compound; symmetry; method; CIELAB lightness L*; color coordinate a*; yellowness (b*); chroma in the CIE L*a*b* colour space
La6Mg5In; Cmmm; r²SCAN; 80; 3; 0.00; 3
Ga2La4C; I4/mmm; r²SCAN; 80; -2; 3; 4
W12SiB6; Im-3; r²SCAN; 78; 0.00; 2; 2
La4AuGeN; Cmcm; r²SCAN; 72; 2; 1; 2
Zn4ZrSc5; P4/mmm; r²SCAN; 75; 1; 1; 1
Co3Rh2Ga8; Cmmm; r²SCAN; 77; 0.00; 9; 9
NbAuZn2; P4/mmm; r²SCAN; 77; 4; 0.00; 4
GaZnNb; P4/nmm; r²SCAN; 76; 2; 1; 2
Pt2LaAs2; P4/nmm; r²SCAN; 73; 1; -1; 1
CaLa2Cu3; P4/mmm; r²SCAN; 76; -5; 1; 5
Au3Pt; R-3m; r²SCAN; 83; 0.00; 6; 6
Ba2Pd6AlB; R-3m; r²SCAN; 76; 2; 0.00; 2
BiAg2Ca8; C2/m; r²SCAN; 79; 5; 8; 10
NbAlB; Cmcm; r²SCAN; 73; -2; -5; 5
La2GeBi; Cmcm; r²SCAN+rVV10; 70; 1; -1; 2
IrNi3Y4; Pmm2; r²SCAN; 81; 1; 2; 2
SrPt2ZnIn; I-4m2; r²SCAN; 75; 3; -2; 4
HgGeSb2; I-42d; r²SCAN+rVV10; 72; -1; -4; 4
AgMg2Ca; P4/nmm; r²SCAN; 93; -2; 1; 2
NbV4Fe5; P4/mmm; r²SCAN; 75; 3; -3; 4
PbCd2Th; P4/mmm; r²SCAN; 81; 2; 6; 6
Au2ScSi; Cmcm; r²SCAN; 77; 1; 0.00; 1
HfGeS; P4/nmm; r²SCAN; 72; 0.00; -1; 1
ScCmO4; P4/mmm; r²SCAN; 55; 2; 13; 13
In7CuLa2; P4mm; r²SCAN; 83; 0.00; -1; 1
ZnCuNi2; Cm; r²SCAN; 81; 1; 4; 4
Ca2Pd3P3; Immm; r²SCAN; 68; 5; -1; 5
GaZn2Pt8; C2/m; r²SCAN; 84; -1; 4; 4
Ru2TaSc; Fm-3m; r²SCAN; 76; 1; -2; 2
YMn2Ga2C; P4/mmm; r²SCAN; 78; 0.00; 7; 7
SmB2C2; P4/mbm; r²SCAN; 56; 10; 4; 11
Pt3Y8PTe4; R-3m; r²SCAN+rVV10; 59; -4; -13; 13